Calculated properties

IrGe (#62)
functional: r2SCAN
Ir 5d contribution to N(E_F) in states per eV per Ir atom: 0.61
Ge 4s contribution to N(E_F) in states per eV per Ge atom: 0.055
Ge 4p contribution to N(E_F) in states per eV per Ge atom: 0.30

Sr8Pd2In (C2/m)
functional: r2SCAN
Sr 4d contribution to N(E_F) in states per eV per Sr atom: 0.70
Pd 4d contribution to N(E_F) in states per eV per Pd atom: 0.082
In 5s contribution to N(E_F) in states per eV per In atom: 0.030
In 5p contribution to N(E_F) in states per eV per In atom: 1.30

La₆Mg₂FeCo (#160)
functional: r2SCAN
La 5d contribution to N(E_F) in states per eV per La atom: 1.27
La 4f contribution to N(E_F) in states per eV per La atom: 0.13
Fe 3d contribution to N(E_F) in states per eV per Fe atom: 0.33
Co 3d contribution to N(E_F) in states per eV per Co atom: 0.25

Ce4TiO4Se4 (C2/m)
functional: r2SCAN
Ce 5d contribution to N(E_F) in states per eV per Ce atom: 0.027
Ce 4f contribution to N(E_F) in states per eV per Ce atom: 2.28
Ti 3d contribution to N(E_F) in states per eV per Ti atom: 0.54
O 2p contribution to N(E_F) in states per eV per O atom: 0.017
Se 4p contribution to N(E_F) in states per eV per Se atom: 0.063

SrIr3Ge7 (R-3c)
functional: r2SCAN
Sr 4d contribution to N(E_F) in states per eV per Sr atom: 0.22
Ir 5d contribution to N(E_F) in states per eV per Ir atom: 0.25
Ge 4s contribution to N(E_F) in states per eV per Ge atom: 0.037
Ge 4p contribution to N(E_F) in states per eV per Ge atom: 0.24

CaYAgSn (#216)
functional: r2SCAN
Ca 3d contribution to N(E_F) in states per eV per Ca atom: 0.37
Y 4d contribution to N(E_F) in states per eV per Y atom: 0.76
Ag 4d contribution to N(E_F) in states per eV per Ag atom: 0.022
Sn 5s contribution to N(E_F) in states per eV per Sn atom: 0.033
Sn 5p contribution to N(E_F) in states per eV per Sn atom: 0.11

Ti₂Cr₄Ge₃C₃ (#15)
functional: r2SCAN
Ti 3d contribution to N(E_F) in states per eV per Ti atom: 0.76
Cr 3d contribution to N(E_F) in states per eV per Cr atom: 1.06
Ge 4s contribution to N(E_F) in states per eV per Ge atom: 0.018
Ge 4p contribution to N(E_F) in states per eV per Ge atom: 0.24
C 2p contribution to N(E_F) in states per eV per C atom: 0.072

Pd₈Sn₂Sb (#12)
functional: r2SCAN
Pd 4d contribution to N(E_F) in states per eV per Pd atom: 0.28
Sn 5s contribution to N(E_F) in states per eV per Sn atom: 0.11
Sn 5p contribution to N(E_F) in states per eV per Sn atom: 0.39
Sb 5s contribution to N(E_F) in states per eV per Sb atom: 0.078
Sb 5p contribution to N(E_F) in states per eV per Sb atom: 0.46

La₂Ag₃InGa₄ (#115)
functional: r2SCAN
La 5d contribution to N(E_F) in states per eV per La atom: 0.72
La 4f contribution to N(E_F) in states per eV per La atom: 0.089
Ag 4d contribution to N(E_F) in states per eV per Ag atom: 0.071
In 5s contribution to N(E_F) in states per eV per In atom: 0.025
In 5p contribution to N(E_F) in states per eV per In atom: 0.17
Ga 4s contribution to N(E_F) in states per eV per Ga atom: 0.035

Zr₂MnZn₃ (#166)
functional: r2SCAN
Zr 4d contribution to N(E_F) in states per eV per Zr atom: 1.60
Mn 3d contribution to N(E_F) in states per eV per Mn atom: 0.58
Zn 3d contribution to N(E_F) in states per eV per Zn atom: 0.018

La2AuZn3Ge4 (P-4m2)
functional: r2SCAN
La 5d contribution to N(E_F) in states per eV per La atom: 0.19
La 4f contribution to N(E_F) in states per eV per La atom: 0.11
Au 5d contribution to N(E_F) in states per eV per Au atom: 0.049
Zn 3d contribution to N(E_F) in states per eV per Zn atom: 0.008
Ge 4s contribution to N(E_F) in states per eV per Ge atom: 0.026
Ge 4p contribution to N(E_F) in states per eV per Ge atom: 0.20

BaHfCuAs₃ (#63)
functional: r2SCAN
Ba 5d contribution to N(E_F) in states per eV per Ba atom: 0.072
Hf 5d contribution to N(E_F) in states per eV per Hf atom: 0.13
Cu 3d contribution to N(E_F) in states per eV per Cu atom: 0.11
As 4s contribution to N(E_F) in states per eV per As atom: 0.003
As 4p contribution to N(E_F) in states per eV per As atom: 0.23

Mg₃RuRh₂In₃ (#189)
functional: r2SCAN
Ru 4d contribution to N(E_F) in states per eV per Ru atom: 0.77
Rh 4d contribution to N(E_F) in states per eV per Rh atom: 0.38
In 5s contribution to N(E_F) in states per eV per In atom: 0.063
In 5p contribution to N(E_F) in states per eV per In atom: 0.37

Ba₃Au₈Sn₃ (#12)
functional: r2SCAN
Ba 5d contribution to N(E_F) in states per eV per Ba atom: 0.46
Au 5d contribution to N(E_F) in states per eV per Au atom: 0.091
Sn 5s contribution to N(E_F) in states per eV per Sn atom: 0.074
Sn 5p contribution to N(E_F) in states per eV per Sn atom: 0.66

BaAg₂In₃ (#63)
functional: r2SCAN
Ba 5d contribution to N(E_F) in states per eV per Ba atom: 0.43
Ag 4d contribution to N(E_F) in states per eV per Ag atom: 0.045
In 5s contribution to N(E_F) in states per eV per In atom: 0.026
In 5p contribution to N(E_F) in states per eV per In atom: 0.29

ZrCo₃P₂ (#12)
functional: r2SCAN
Zr 4d contribution to N(E_F) in states per eV per Zr atom: 0.32
Co 3d contribution to N(E_F) in states per eV per Co atom: 0.52
P 3p contribution to N(E_F) in states per eV per P atom: 0.11

CaYMg17 (R3m)
functional: r2SCAN
Ca 3d contribution to N(E_F) in states per eV per Ca atom: 0.85
Y 4d contribution to N(E_F) in states per eV per Y atom: 1.37

SrRu2Ga2C (P4/mmm)
functional: r2SCAN
Sr 4d contribution to N(E_F) in states per eV per Sr atom: 0.17
Ru 4d contribution to N(E_F) in states per eV per Ru atom: 0.32
Ga 4s contribution to N(E_F) in states per eV per Ga atom: 0.036
Ga 4p contribution to N(E_F) in states per eV per Ga atom: 0.18
C 2p contribution to N(E_F) in states per eV per C atom: 0.078

HfRhPdAl (#216)
functional: r2SCAN
Hf 5d contribution to N(E_F) in states per eV per Hf atom: 0.55
Rh 4d contribution to N(E_F) in states per eV per Rh atom: 0.65
Pd 4d contribution to N(E_F) in states per eV per Pd atom: 0.33
Al 3p contribution to N(E_F) in states per eV per Al atom: 0.46

Sr₃Ca (#221)
functional: r2SCAN
Sr 4d contribution to N(E_F) in states per eV per Sr atom: 0.65
Ca 3d contribution to N(E_F) in states per eV per Ca atom: 0.42

Ca₅Au₄Ge (#123)
functional: r2SCAN
Ca 3d contribution to N(E_F) in states per eV per Ca atom: 0.52
Au 5d contribution to N(E_F) in states per eV per Au atom: 0.044
Ge 4s contribution to N(E_F) in states per eV per Ge atom: 0.032
Ge 4p contribution to N(E_F) in states per eV per Ge atom: 0.41

NdRu2Si2 (I4/mmm)
functional: r2SCAN
Nd 5d contribution to N(E_F) in states per eV per Nd atom: 0.53
Ru 4d contribution to N(E_F) in states per eV per Ru atom: 0.46
Si 3p contribution to N(E_F) in states per eV per Si atom: 0.19

PtCuAuIn (#119)
functional: r2SCAN
Pt 5d contribution to N(E_F) in states per eV per Pt atom: 0.22
Cu 3d contribution to N(E_F) in states per eV per Cu atom: 0.087
Au 5d contribution to N(E_F) in states per eV per Au atom: 0.10
In 5s contribution to N(E_F) in states per eV per In atom: 0.079
In 5p contribution to N(E_F) in states per eV per In atom: 0.38

NbWCrMn (#216)
functional: r2SCAN
Nb 4d contribution to N(E_F) in states per eV per Nb atom: 0.24
W 5d contribution to N(E_F) in states per eV per W atom: 0.15
Cr 3d contribution to N(E_F) in states per eV per Cr atom: 0.47
Mn 3d contribution to N(E_F) in states per eV per Mn atom: 0.30